According to r²SCAN+D3(BJ), LiCd₂AlSe₄ (#121) has an energy of formation of -0.99 eV per atom.

At the TPSS level, Y₃Sc₂GaN₆ (#65) (remark: doubtful: it includes the strain energy of another functional's geometry) shows an energy of formation of -1.46 eV per atom.

According to rVV10, ZrV2S5Se (Cm) has an energy of formation of -1.10 eV per atom.

According to r²SCAN+SOC, Cu₂HgSnSTe₃ (#8) (remark: doubtful: it includes the strain energy of another functional's geometry) has an energy of formation of -0.23 eV per atom.

According to TM, Ti4IrAu (P4/mmm) has an energy of formation of -0.50 eV per atom.

According to PBEsol, In2GaAl2N5 (I-4m2) has an energy of formation of -0.64 eV per atom.

At the SCAN level, LaRhP (P63/mmc) shows an energy of formation of -1.38 eV per atom.

At the MACE-MPA-0 (machine-learned potential) level, Zr₂TeS (#26) shows an energy of formation of -1.09 eV per atom.

According to HSE06, FrSr₂F₅ (#139) has an energy of formation of -3.58 eV per atom.

At the HSE06 level, Ga₄Sn (#12) (remark: doubtful: it includes the strain energy of another functional's geometry) shows an energy of formation of 0.10 eV per atom.

At the PET-OMat-S (machine-learned potential) level, CaCu2GeS4 (I222) shows an energy of formation of -0.75 eV per atom.

According to r2SCAN, AgCuGa₂SeSTe₂ (#1) has an energy of formation of -0.44 eV per atom.

According to PBEsol, La₄Pt₄SbP₃ (#44) has an energy of formation of -1.33 eV per atom.

At the PET-OMat-S (machine-learned potential) level, Y₃Fe₂Mg (#123) shows an energy of formation of 0.07 eV per atom.

At the HSE06 level, ZrPtS₂Te₂ (#156) (remark: doubtful: it includes the strain energy of another functional's geometry) shows an energy of formation of -1.05 eV per atom.

According to PBEsol, In₂GaAsSb₂ (#8) has an energy of formation of 0.00 eV per atom.

At the r2SCAN level, AgPbSeI (#160) shows an energy of formation of -0.52 eV per atom.

According to r2SCAN, ScGa₂ (#63) has an energy of formation of -0.47 eV per atom.

According to PBEsol, AgSn (#38) has an energy of formation of 0.05 eV per atom.

At the r²SCAN+SOC level, TiNb₂Pt (#40) shows an energy of formation of -0.59 eV per atom.

According to HSE06, Cu₂NiO₂ (#166) (remark: doubtful: it relaxed to a cell whose proportions differ from the given one's by over 8%) has an energy of formation of -0.64 eV per atom.

According to HSE06, Pd2Ni (I4/mmm) has an energy of formation of -0.24 eV per atom.

At the AM05 level, VAu₄ (#87) (remark: not the ground state; doubtful: it includes the strain energy of another functional's geometry) shows an energy of formation of 0.01 eV per atom.

According to MACE-MPA-0 (machine-learned potential), InGa2AlO6 (R-3) has an energy of formation of -2.13 eV per atom.

At the PET-OMat-S (machine-learned potential) level, Na₂TlSbSe₄ (#121) shows an energy of formation of -0.59 eV per atom.

According to PET-OMat-S (machine-learned potential), ZrPt₂ (#139) has an energy of formation of -1.02 eV per atom.

At the rSCAN level, Rh₂CuSi (#123) (remark: doubtful: it includes the strain energy of another functional's geometry) shows an energy of formation of -0.49 eV per atom.

At the MACE-MPA-0 (machine-learned potential) level, La₂NiRhGe₆ (#38) shows an energy of formation of -0.72 eV per atom.

According to HSE06, K2CdGeTe4 (I-4) has an energy of formation of -0.67 eV per atom.

At the PET-OMat-S+D3(BJ) (machine-learned potential) level, InGaSe₂I₂ (#8) shows an energy of formation of -0.64 eV per atom.

According to RPA@r²SCAN, LaAu₂Sn₂ (#139) has an energy of formation of -0.57 eV per atom.

According to PET-OMat-S (machine-learned potential), CuAuIn₄ (#123) has an energy of formation of -0.14 eV per atom.